DFT results

| Formula | Space group | Functional | Remark | Result |
|---|---|---|---|---|
| CoB | Pnma | r2SCAN + spin-orbit coupling | The undoped crystal's own electrons and holes change the coefficient by 10 μV/K or more up to 10²¹ per cm³ at 300 K, up to 10²¹ at 600 K and up to 10²¹ at 900 K, and the second set's often at heavier doping and lower temperature too. Those values, of which some even have their sign reversed, hang on the overlap, and on giving electrons and holes the same relaxation time. r2SCAN can close a real gap. HSE06 gives these bands a gap of 0.11 eV | intrinsic carrier conc. (T = 300 K) 2e+20 per cm³; intrinsic carrier conc. (T = 600 K) 5.8e+20 per cm³; intrinsic carrier conc. (T = 900 K) 1.1e+21 per cm³ |
| Ba<sub>2</sub>MgAs<sub>2</sub> | Cmc2<sub>1</sub> | r2SCAN + spin-orbit coupling | The undoped crystal's own electrons and holes change the coefficient by 10 μV/K or more up to 10¹⁸ per cm³ at 900 K, and the second set's often at heavier doping and lower temperature too. Those values hang on the gap, and on giving electrons and holes the same relaxation time. r2SCAN usually makes a gap too narrow. HSE06 gives these bands a gap of 1.40 eV | intrinsic carrier conc. (T = 600 K) 5.8e+14 per cm³; intrinsic carrier conc. (T = 900 K) 5.6e+16 per cm³ |